Calculated properties

* Ba2SrHf2O7 (space group I4/mmm), Ca substituting for Ba, 1 in 4: r²SCAN substitution energy 0.56 eV